Q: What does scalar-relativistic r²SCAN give for an isolated pair of neutral H and F atoms (lowest electronic state found)?
A: The highest occupied orbital energy (0.25 Å apart) is -12.10 eV, the highest occupied orbital energy (0.3 Å apart) is -11.89 eV, the highest occupied orbital energy (0.35 Å apart) is -11.72 eV, the highest occupied orbital energy (0.4 Å apart) is -11.56 eV, the highest occupied orbital energy (0.45 Å apart) is -11.41 eV and the highest occupied orbital energy (0.5 Å apart) is -11.26 eV.

Q: What does scalar-relativistic r²SCAN give for a pair of neutral Zr and In atoms in vacuum (most stable electronic state found)?
A: The highest occupied orbital energy (1.3 Å apart) is -4.01 eV, the highest occupied orbital energy (1.4 Å apart) is -4.03 eV, the highest occupied orbital energy (1.5 Å apart) is -4.00 eV, the highest occupied orbital energy (1.6 Å apart) is -4.04 eV, the highest occupied orbital energy (1.8 Å apart) is -3.85 eV and the highest occupied orbital energy (2 Å apart) is -3.74 eV.

Q: What does scalar-relativistic r²SCAN give for a pair of neutral Cl and Rh atoms in vacuum (most stable electronic state found)?
A: The highest occupied orbital energy (2 Å apart) is -5.34 eV.

Task: estimate the scalar-relativistic r²SCAN result for a pair of neutral H and Li atoms in vacuum (most stable electronic state found).
Answer: highest occupied orbital energy (0.6 Å apart) -3.90 eV, highest occupied orbital energy (0.7 Å apart) -4.13 eV, highest occupied orbital energy (0.8 Å apart) -4.34 eV, highest occupied orbital energy (0.9 Å apart) -4.50 eV, highest occupied orbital energy (1 Å apart) -4.59 eV and highest occupied orbital energy (1.1 Å apart) -4.64 eV

Task: estimate the scalar-relativistic r²SCAN result for a pair of neutral Be and Sb atoms in vacuum (most stable electronic state found).
Answer: highest occupied orbital energy (0.4 Å apart) -5.86 eV, highest occupied orbital energy (0.45 Å apart) -6.50 eV, highest occupied orbital energy (0.5 Å apart) -7.22 eV, highest occupied orbital energy (0.6 Å apart) -6.56 eV, highest occupied orbital energy (0.7 Å apart) -6.84 eV and highest occupied orbital energy (0.8 Å apart) -6.88 eV

Q: What does scalar-relativistic r²SCAN give for a pair of neutral Fe and Au atoms in vacuum (most stable electronic state found)?
A: The highest occupied orbital energy (1.4 Å apart) is -3.33 eV, the highest occupied orbital energy (1.5 Å apart) is -3.60 eV, the highest occupied orbital energy (1.6 Å apart) is -3.93 eV, the highest occupied orbital energy (1.8 Å apart) is -4.30 eV, the highest occupied orbital energy (2 Å apart) is -4.56 eV and the highest occupied orbital energy (2.2 Å apart) is -4.76 eV.

Task: estimate the scalar-relativistic r²SCAN result for a pair of neutral P and Cr atoms in vacuum (most stable electronic state found).
Answer: highest occupied orbital energy (1.1 Å apart) -3.44 eV, highest occupied orbital energy (1.2 Å apart) -3.86 eV, highest occupied orbital energy (1.3 Å apart) -3.57 eV, highest occupied orbital energy (1.4 Å apart) -4.28 eV, highest occupied orbital energy (1.5 Å apart) -4.69 eV and highest occupied orbital energy (1.6 Å apart) -4.86 eV

Task: estimate the scalar-relativistic r²SCAN result for an isolated pair of neutral B and Tc atoms (lowest electronic state found).
Answer: highest occupied orbital energy (0.125 Å apart) -5.17 eV, highest occupied orbital energy (0.15 Å apart) -5.20 eV, highest occupied orbital energy (0.2 Å apart) -5.25 eV, highest occupied orbital energy (0.25 Å apart) -5.08 eV, highest occupied orbital energy (0.3 Å apart) -4.89 eV and highest occupied orbital energy (0.35 Å apart) -4.56 eV

Q: What does scalar-relativistic r²SCAN give for a pair of neutral Sc and Te atoms in vacuum (most stable electronic state found)?
A: The highest occupied orbital energy (0.6 Å apart) is -3.35 eV, the highest occupied orbital energy (0.7 Å apart) is -3.56 eV, the highest occupied orbital energy (0.8 Å apart) is -3.99 eV, the highest occupied orbital energy (0.9 Å apart) is -4.99 eV, the highest occupied orbital energy (1 Å apart) is -3.65 eV and the highest occupied orbital energy (1.1 Å apart) is -3.72 eV.

Q: What does scalar-relativistic r²SCAN give for an isolated pair of neutral P and Ar atoms (lowest electronic state found)?
A: The highest occupied orbital energy (1 Å apart) is -2.80 eV, the highest occupied orbital energy (1.1 Å apart) is -2.95 eV, the highest occupied orbital energy (1.2 Å apart) is -3.15 eV, the highest occupied orbital energy (1.3 Å apart) is -3.34 eV, the highest occupied orbital energy (1.4 Å apart) is -3.52 eV and the highest occupied orbital energy (1.5 Å apart) is -3.68 eV.

Q: What does scalar-relativistic r²SCAN give for an isolated pair of neutral Ne and Xe atoms (lowest electronic state found)?
A: The highest occupied orbital energy (0.5 Å apart) is -3.01 eV, the highest occupied orbital energy (0.6 Å apart) is -3.36 eV, the highest occupied orbital energy (0.7 Å apart) is -3.67 eV, the highest occupied orbital energy (0.8 Å apart) is -3.98 eV, the highest occupied orbital energy (0.9 Å apart) is -4.07 eV and the highest occupied orbital energy (1 Å apart) is -4.11 eV.

Q: What does scalar-relativistic r²SCAN give for a pair of neutral Cl and Ar atoms in vacuum (most stable electronic state found)?
A: The highest occupied orbital energy (0.45 Å apart) is -1.06 eV, the highest occupied orbital energy (0.5 Å apart) is -1.38 eV, the highest occupied orbital energy (0.6 Å apart) is -2.50 eV, the highest occupied orbital energy (0.7 Å apart) is -3.30 eV, the highest occupied orbital energy (0.8 Å apart) is -4.03 eV and the highest occupied orbital energy (0.9 Å apart) is -2.07 eV.

Task: estimate the scalar-relativistic r²SCAN result for a pair of neutral Ba and Pt atoms in vacuum (most stable electronic state found).
Answer: highest occupied orbital energy (0.4 Å apart) -3.83 eV, highest occupied orbital energy (0.45 Å apart) -4.29 eV, highest occupied orbital energy (0.5 Å apart) -3.63 eV, highest occupied orbital energy (0.6 Å apart) -4.44 eV, highest occupied orbital energy (0.7 Å apart) -2.75 eV and highest occupied orbital energy (0.8 Å apart) -2.54 eV

Task: estimate the scalar-relativistic r²SCAN result for an isolated pair of neutral Ca and Sb atoms (lowest electronic state found).
Answer: highest occupied orbital energy (0.6 Å apart) -3.71 eV, highest occupied orbital energy (0.7 Å apart) -3.13 eV, highest occupied orbital energy (0.8 Å apart) -3.52 eV, highest occupied orbital energy (0.9 Å apart) -3.77 eV, highest occupied orbital energy (1 Å apart) -4.43 eV and highest occupied orbital energy (1.1 Å apart) -4.06 eV

Task: estimate the scalar-relativistic r²SCAN result for an isolated pair of neutral Na and Pt atoms (lowest electronic state found).
Answer: highest occupied orbital energy (1.2 Å apart) -2.76 eV, highest occupied orbital energy (1.3 Å apart) -3.06 eV, highest occupied orbital energy (1.4 Å apart) -3.62 eV, highest occupied orbital energy (1.5 Å apart) -4.25 eV, highest occupied orbital energy (1.6 Å apart) -4.76 eV and highest occupied orbital energy (1.8 Å apart) -4.59 eV

Task: estimate the scalar-relativistic r²SCAN result for an isolated pair of neutral Mn and Rb atoms (lowest electronic state found).
Answer: highest occupied orbital energy (0.25 Å apart) -5.22 eV, highest occupied orbital energy (0.3 Å apart) -5.70 eV, highest occupied orbital energy (0.35 Å apart) -3.68 eV, highest occupied orbital energy (0.4 Å apart) -3.98 eV, highest occupied orbital energy (0.45 Å apart) -4.63 eV and highest occupied orbital energy (0.5 Å apart) -4.20 eV

Task: estimate the scalar-relativistic r²SCAN result for a pair of neutral Sc and Ta atoms in vacuum (most stable electronic state found).
Answer: highest occupied orbital energy (1.3 Å apart) -3.65 eV, highest occupied orbital energy (1.4 Å apart) -3.47 eV, highest occupied orbital energy (1.5 Å apart) -3.10 eV, highest occupied orbital energy (1.6 Å apart) -2.86 eV, highest occupied orbital energy (1.8 Å apart) -3.26 eV and highest occupied orbital energy (2 Å apart) -3.29 eV

Task: estimate the scalar-relativistic r²SCAN result for a pair of neutral Mg and Mn atoms in vacuum (most stable electronic state found).
Answer: highest occupied orbital energy (2.8 Å apart) -3.67 eV and highest occupied orbital energy (3 Å apart) -3.80 eV

Q: What does scalar-relativistic r²SCAN give for a pair of neutral Se and Hf atoms in vacuum (most stable electronic state found)?
A: The highest occupied orbital energy (0.35 Å apart) is -5.63 eV, the highest occupied orbital energy (0.4 Å apart) is -4.90 eV, the highest occupied orbital energy (0.45 Å apart) is -4.68 eV, the highest occupied orbital energy (0.5 Å apart) is -4.71 eV, the highest occupied orbital energy (0.6 Å apart) is -6.33 eV and the highest occupied orbital energy (0.7 Å apart) is -4.65 eV.

Q: What does scalar-relativistic r²SCAN give for a pair of neutral Sr and Re atoms in vacuum (most stable electronic state found)?
A: The highest occupied orbital energy (1.4 Å apart) is -4.31 eV, the highest occupied orbital energy (1.5 Å apart) is -3.73 eV, the highest occupied orbital energy (1.6 Å apart) is -3.22 eV, the highest occupied orbital energy (1.8 Å apart) is -2.62 eV, the highest occupied orbital energy (2 Å apart) is -3.71 eV and the highest occupied orbital energy (2.2 Å apart) is -3.50 eV.

Q: What does scalar-relativistic r²SCAN give for an isolated pair of neutral F and Cr atoms (lowest electronic state found)?
A: The highest occupied orbital energy (0.4 Å apart) is -4.00 eV, the highest occupied orbital energy (0.45 Å apart) is -4.10 eV, the highest occupied orbital energy (0.5 Å apart) is -3.58 eV, the highest occupied orbital energy (0.6 Å apart) is -3.39 eV, the highest occupied orbital energy (0.7 Å apart) is -3.16 eV and the highest occupied orbital energy (0.8 Å apart) is -2.89 eV.

Q: What does scalar-relativistic r²SCAN give for an isolated pair of neutral S and Te atoms (lowest electronic state found)?
A: The highest occupied orbital energy (2.2 Å apart) is -5.85 eV.

Task: estimate the scalar-relativistic r²SCAN result for an isolated pair of neutral Ne and Pt atoms (lowest electronic state found).
Answer: highest occupied orbital energy (2 Å apart) -5.11 eV, highest occupied orbital energy (2.2 Å apart) -5.14 eV, highest occupied orbital energy (2.4 Å apart) -5.18 eV, highest occupied orbital energy (2.6 Å apart) -5.22 eV and highest occupied orbital energy (2.8 Å apart) -5.25 eV

Q: What does scalar-relativistic r²SCAN give for a pair of neutral Nb and Xe atoms in vacuum (most stable electronic state found)?
A: The highest occupied orbital energy (1.4 Å apart) is -4.44 eV, the highest occupied orbital energy (1.5 Å apart) is -4.04 eV, the highest occupied orbital energy (1.6 Å apart) is -3.80 eV, the highest occupied orbital energy (1.8 Å apart) is -3.57 eV, the highest occupied orbital energy (2 Å apart) is -3.49 eV and the highest occupied orbital energy (2.2 Å apart) is -3.29 eV.